Simulation summary

- ZnPdLa4 (No. 124), (1 0 1) surface, 7.0 Å thick: WC calculated E_gap 0.00 eV
- Sr2Zr3O8 (C2/m): GGA-PBEsol lowest zone-centre optic mode frequency (negative when imaginary) 104.6 cm-1
- In3Cu8Hf (No. 1), Cu_{In}^{0} (next to 12 Cu and 4 In), 36-atom host supercell: HLE17 average DOS within approximately ±0.4 eV of the Fermi level 0.284 states/eV per atom
- SiAsS (No. 2): HSE06+D3 a 4.407 angstrom, b-axis lattice constant 5.834 angstrom, cell length c 6.241 angstrom, density 3.127 g cm⁻³, average distance from each atom to its closest neighbor 2.226 angstrom, mean interlayer spacing ⟨d⟩ 5.580 angstrom